Simulation summary

According to r2SCAN, CdZn2S2Se [R3m] has a lowest optical phonon frequency at Γ (imaginary shown as negative) of 39.95 cm⁻¹. According to LDA, RbYSeTe [R3m] has a lowest optical phonon frequency at Γ (imaginary shown as negative) of 79.02 cm⁻¹. At the SevenNet-l3i5 (machine-learned potential) level, intermetallic Nb₃Cu₂ [I4/mmm] shows a lowest optical phonon frequency at Γ (imaginary shown as negative) of 90.53 cm⁻¹. When ZnGeN2 (Pna21) is measured, the refractive index is 2.34 (film, at 632.8 nm, in the basal plane, TM guided mode, assumed to be n_y). According to PBEsol, orthorhombic zinc germanium nitride [Pna2₁] (+2% [100] uniaxial strain, lateral dimensions fixed) has a lowest optical phonon frequency at Γ (imaginary shown as negative) of 126.0 cm⁻¹, a mean clamped-ion dielectric constant of 6.171 and a long-wavelength refractive index n∞ averaged over polarisation directions of 2.484. According to r2SCAN, CsRbGeCl4 [I4mm] has a lowest optical phonon frequency at Γ (imaginary shown as negative) of -115.8 cm⁻¹. According to r2SCAN, copper gallium oxide (CuGaO₂) [Pna2₁] has a lowest optical phonon frequency at Γ (imaginary shown as negative) of 61.47 cm⁻¹. According to r2SCAN, CuZn₂WAs₄ (copper zinc tungsten arsenide) [I4̄2m] has a lowest optical phonon frequency at Γ (imaginary shown as negative) of 55.55 cm⁻¹. According to r2SCAN, Rb₂PoCl₆ [I4/m] has a lowest optical phonon frequency at Γ (imaginary shown as negative) of 26.94 cm⁻¹.